We ran r2SCAN ΔSCF on HSE06 geometries on an O atom (bonded to 2 Si at 1.62 to 1.71 Å with an angle of 148°; 1.7 Å from the defect's centre; at the Si/SiO2 interface at the channel's lower face) at a Si dangling bond (backed by two Si and one O) (charge -1; at the Si/SiO2 interface at the channel's lower face) in a stack of dielectric stack of HfO2 on nitrided SiO2 on the (001) surface of silicon (remark: atoms' shifts narrowly missed their lab check; one small model of the interface) and found that its O 1s binding energy shift with respect to the average peak position within the amorphous SiO2 on top of the channel without the defect is -1.93 eV.
We ran transition-state theory on rev-vdW-DF2//r2SCAN+rVV10 on the etch step (*Ge)2(*SiH)GeH + HCl(g) → (*Ge)2(*SiH)GeCl + H2(g) (HCl replacing H) on Si0.5Ge0.5(100)-(2×1) with one H per dimer atom (1.22 nm² slab cell) (remark: r2SCAN+rVV10 missed its lab check on barriers; one random arrangement of the alloy) and found that its log10 r (r in s⁻¹ per free site) from the gas phase at 1 Torr, 25 °C is -11.0, its log10 r (r in s⁻¹ per free site) from the gas phase at 1 Torr, 250 °C is -4.7, its log10 r (r in s⁻¹ per free site) from the gas phase at 1 Torr, 600 °C is -1.3, its log10 of the rate constant (s⁻¹) from the adsorbed state at 25 °C is -4.6 and its log10 of the rate constant (s⁻¹) from the adsorbed state at 250 °C is 2.8.
When the aqueous conversion of [Cu(C2H4NO2)2(H2O)] (square pyramidal, doublet, ligand bound by 2 amine N and 2 carboxyl O) to [Cu(C2H4NO2)2] (square planar, doublet, ligand bound by 2 amine N and 2 carboxyl O) (balanced by liquid water; ligand, in any protonation state: glycinate) is calculated with r2SCAN-D4/SMD//B3LYP-D4 with no outer waters (remark: not checked against measurements), the standard Gibbs energy change at 25 °C is 1.4 kJ mol⁻¹.
We ran PBEsol on HSE06 geometries on a nitrogen-on-silicon antisite defect (N_Si) in beta-silicon nitride (charge +2, spin 1/2, about Cs symmetry, nucleus: Si with 4 N at 1.72 to 1.73 Å, 1.72 Å from the atom with the most spin, the lower in isotropic coupling's size of 2 such) and found that its spin density integrated over the atom's Voronoi cell is 0.012 electrons.